Calculated properties

Task: estimate the DFT-PBEsol result for an ordered alloy with Ta substituting for 1 of 16 Ru atoms in Ru (ruthenium) in No. 194 (cell formula Ru15Ta, SG P-6m2, charge 0, tensile axis [0001], other σij = 0).
Answer: true tensile stress (at 12.5% tensile strain) 41.7 GPa and true tensile stress (at 15% tensile strain) 40.5 GPa

Task: estimate the DFT-PBEsol result for the band of the bend of OH bonded to Si (mixed with the Si-O stretch of OH bonded to Si; one mode per cell) at the reacting site after the step O-H* + Ir(MeCp)(chd) → O-Ir(chd)* + MeCpH (chd = 1,3-cyclohexadiene) on OH-terminated α-cristobalite SiO2(101) with 4.9 single Si-OH groups per nm² (1.6 nm² supercell) (remark: such values missed their lab check in r2SCAN+rVV10; the product may have lower forms).
Answer: harmonic wavenumber 876 cm-1

Task: estimate the DD-r²SCAN result for a defect pair of a C vacancy and substitutional vanadium on the Si site in 4H-silicon carbide (C at the h site, Si at the k site, total moment 1 μB for q = +2 and 2 μB for q = +1, metastable geometry for q = +1).
Answer: transition level above valence band (+2/+1) 0.48 eV and transition level below conduction band (+2/+1) 3.02 eV

Task: estimate the r²SCAN on r²SCAN+rVV10 geometries result for the reaction Si-Si + CH3OH → Si-OCH3 + H-Si of one molecule with one Si-Si bond in a-Si:H with C_H = 10 at.% (simulation cell: H12Si108) (lowest identified by screening such bonds) (remark: barely checked against measurements; a learned potential made the glass; some cells of the glass have a lower form; probably about 0.2 eV too low, to judge by coupled cluster on molecules).
Answer: transition-state energy (relative to the free gas and the empty glass) 0.93 eV

Task: estimate the transition-state theory on RPBE//r²SCAN+rVV10 result for the etch step *TiF + HCl(g) → *TiF-Cl + H (on 1 O) (HCl splitting its H-Cl bond) on fluorine-terminated (110) face of rutile TiO2 with 5.2 bridging and 5.2 singly coordinated F per nm² (surface unit cell of 1.15 nm²) (remark: not checked against measurements; sensitive to the slab's thickness; the surface is metastable, as it has a lower form).
Answer: log10 of the rate of crossing the barrier in s⁻¹ (from the gas at 1 Torr, per free site, 25 °C) -26.6, log10 of the rate of crossing the barrier in s⁻¹ (from the gas at 1 Torr, per free site, 250 °C) -14.2 and log10 of the rate of crossing the barrier in s⁻¹ (from the gas at 1 Torr, per free site, 600 °C) -7.5

Q: What does ωB97M-V/SMD//B3LYP-D4 with no outer waters give for the aqueous conversion of [Ti(C4H5O6)(OH)2(H2O)2]⁺ (distorted octahedral, singlet, ligand bound by 1 alcohol O and 1 alcohol OH, protonated at carboxyl O ×2 and coordinated alcohol O) to [Ti(C4H4O6)(OH)(H2O)3]⁺ (octahedral, singlet, ligand bound by 1 alcohol O and 1 carboxyl O, protonated at alcohol O and carboxyl O) (balanced by liquid water; ligand, in any protonation state: L-tartrate) (remark: not checked against measurements)?
A: The standard Gibbs energy change at 25 °C is -1.8 kJ/mol.

Q: What does RPBE//rev-vdW-DF2 give for the reaction H2O2* → OOH* + H* on Mo(110) precovered with 12.5 CO per nm² (1.12 nm² cell) (remark: the barrier may be far too high, as the path may not begin at the reactant's lowest pose; only an estimate, as no saddle converged; a reactant or product has no intact minimum; the reactant is unbound in this method, so this means little)?
A: The activation barrier from the adsorbed reactant is 0.64 eV.

Task: estimate the DFT-HSE06 result for N on O's site next to Y on Zr's site in HfZrO4 in Pc (polar orthorhombic phase, Hf and Zr in alternate (001) planes, charge +1, spin 1/2, on the O site with 2 Hf and 1 Zr at a mean 2.11 Å, about C1 symmetry, nucleus: Hf with 6 O at 2.01 to 2.20 Å and 1 N at 2.16 Å, 2.16 Å from the atom with the most spin) (remark: the isotropic part lacks core polarization).
Answer: isotropic ¹⁷⁷Hf hyperfine coupling a -11.9 MHz and axial ¹⁷⁷Hf hyperfine coupling b (A∥ = a + 2b) 0.44 MHz

Task: estimate the DFT-r2SCAN result for vanadium (V, which isn't a vacancy) on Y's site in cubic Y2O3 in Ia-3 (in its lowest form at each charge) (remark: not checked against measurements).
Answer: relaxation volume (charge +1, Fermi level at the valence band top) -14.4 Å³ and relaxation volume (charge +1, Fermi level at the conduction band bottom) -10.1 Å³

Q: What does DFT-r2SCAN give for vacancy-mediated Co diffusion in TiSi2 (titanium disilicide) in No. 63 (substituting for Ti, with an Ti vacancy partner, cell setting a < c < b)?
A: The Bader charge of Co (at the transition state) is -1.78 e, the magnetic moment of Co (at the transition state) is 0 μB, the relaxation volume (at the transition state) is 13.2 Å³, the shortest Co-Si distance (at the transition state) is 2.11 Å and the shortest Co-Ti distance (at the transition state) is 2.38 Å.

Task: estimate the PBEsol ΔSCF on r²SCAN+rVV10 geometries result for a surface Si atom (bonded to 3 N, and to N of the adsorbate; 0.2 Å below the adsorbate-free surface's top heavy atom; one of 3 alike) beside intact adsorbed Zr(NEtMe)4 on pristine β-Si3N4(0001) (at a coverage of 0.67/nm²) (remark: its lab check passed, but had no case like this; the surface is metastable, as it has a lower form; partly dissociated, with a bond stretched by over 18%).
Answer: core-level Si 2p3/2 binding energy (from the vacuum level of the adsorbate-free surface, calibrated to one measured line) 106.97 eV and core-level Si 2p3/2 binding-energy shift (relative to the substrate's own line) 0.24 eV

Task: estimate the DFT-r2SCAN result for an O atom (bonded to 1 In and 2 Ga; 2.75 Å from the defect) at an O vacancy holding one H (charge -1; as H on metal; the missing O was bonded to 2 Ga; nearest metals Ga at 1.4 Å, Ga at 1.7 Å, Ga at 2.6 Å, In at 2.9 Å and In at 3.5 Å) in a-InGaO (In:Ga = 1:2) (remark: not checked against measurements; a learned potential made the glass; metals trap two of the electrons, and in HSE06 such forms are almost never as stable as charge +1; without the cell's charged background, about 0.2 eV higher per unit of positive charge; with the core hole its sign may differ).
Answer: initial-state O 1s binding-energy shift (relative to its element's mean in the defect-free film) 0.14 eV and initial-state O 1s binding-energy shift (relative to the same atom without the defect) 0.08 eV

Task: estimate the r²SCAN ΔSCF on r²SCAN+rVV10 geometries result for a C atom (bonded to 3 H and N; one of 2 alike) of intact adsorbed SiH3(NMe2) on bare (100) face of TiN (at a coverage of 0.86/nm²) (remark: its lab check passed, but had no case like this; the hole is probably overscreened in this small cell).
Answer: core-level C 1s binding energy (from the Fermi level, calibrated to one measured line) 286.73 eV

Q: What does G0W0@ωB97X-D3(BJ)//ωB97X-D3(BJ) give for gaseous Rh(MeCp)(cod) (name: (1,5-cyclooctadiene)(methylcyclopentadienyl)rhodium) (remark: not checked against measurements)?
A: The binding energy of occupied level 25 (counted from the highest, with levels of like energy grouped) is 21.7 eV, the binding energy of occupied level 26 (counted from the highest, with levels of like energy grouped) is 22.3 eV, the binding energy of occupied level 27 (counted from the highest, with levels of like energy grouped) is 23.8 eV, the binding energy of occupied level 28 (counted from the highest, with levels of like energy grouped) is 25.5 eV and the binding energy of occupied level 29 (counted from the highest, with levels of like energy grouped) is 26.8 eV.

Q: What does ωB97M-V without VV10//ωB97X-D3(BJ) give for gaseous YH(OiPr)2 (name: hydridodiisopropoxoyttrium)?
A: The dipole moment is 2.80 D.

Task: estimate the ωB97X-D3(BJ) result for gaseous W(CO)5(py) (name: pentacarbonyl(pyridine)tungsten).
Answer: zero-point energy 3.631 eV